Calculated properties

formula, space group, case, theory, remark, result
gaseous Zr(CH2SiMe3)Cl3, -, -, PBE0-D3(BJ), -, Zr-C distance (centre to ligand) 2.150 Å; Zr-Cl distance (centre to ligand) 2.334 Å; intrinsic atomic orbital charge on the central Zr 1.31 e; Bader charge on the central Zr 2.31 e
theta-Al2O3, C2/m, "vacancy of Al next to a vacancy of O, charge 0, spin 1/2, on the Al site with 4 O at a mean 1.77 Å and the O site with 3 Al at a mean 1.83 Å, about Cs symmetry, nucleus: O with 2 Al at 1.89 Å, with the most spin", r²SCAN on HSE06 geometries, in a test radical the isotropic part was over 25% off the all-electron value, isotropic ¹⁷O hyperfine coupling a -102 MHz; axial ¹⁷O hyperfine coupling b (A∥ = a + 2b) -128 MHz
AuAl2, Fm-3m, C trapped at a vacancy of Al, r²SCAN+rVV10 on rescaled r²SCAN geometries, not checked against measurements, log10 of the vacancies per host atom needed to trap half of the C (100 °C) -20.6; log10 of the vacancies per host atom needed to trap half of the C (400 °C) -11.9; log10 of the vacancies per host atom needed to trap half of the C (800 °C) -7.8
gas-phase reaction IrCp(C2Me2)(CO) → IrCp(C2Me2) + CO, -, C2Me2: 2-butyne, a collision-limit estimate on CCSD(T)//PBE0-D3(BJ), not checked against measurements, log10 of an upper bound on the high-pressure rate constant in s⁻¹ (200 °C) 7.1; log10 of an upper bound on the high-pressure rate constant in s⁻¹ (300 °C) 9.0; log10 of an upper bound on the high-pressure rate constant in s⁻¹ (400 °C) 10.3
dipolar dissociation (DD) channel e⁻ + GaCl(OH) → Cl⁻ + [Ga(OH)]⁺ + e⁻ (gas phase), -, -, B2GP-PLYP-D3(BJ)//ωB97X-D3(BJ), not checked against measurements, thermochemical threshold energy at 0 K 8.18 eV
NH3 on α-quartz SiO2(0001) with 9.7 geminal silanols per nm², -, "molecular adsorption, coverage 0.70 nm⁻²", RPA+rSE@PBEsol//r²SCAN+rVV10, the same calculation in CCSD(T)-corrected RPA+rSE missed its lab check, adsorption energy (negative if bound) -0.52 eV
fragmentation Ta(NH3)Br4(a) → TaBr4(a) + NH3(a) on (10-11)-oriented ε-TaN with nitrogen termination, -, -, r²SCAN+rVV10//rev-vdW-DF2, the same calculation in rev-vdW-DF2 missed its lab check, activation barrier from the adsorbed reactant 1.38 eV
"AlN(10-10), with one OH on each top Al and one H on each top N", -, "band of the N-H stretch of weakly hydrogen-bonded NH bonded to three Al (6 modes per cell), 0.9 nm² cell", r²SCAN+rVV10, -, mean length of the stretching bonds 1.028 Å; Cartesian force constant between the bond's two atoms (along the bond) 36.8 eV/Å²; hydrogen-bond length from H to O 2.23 Å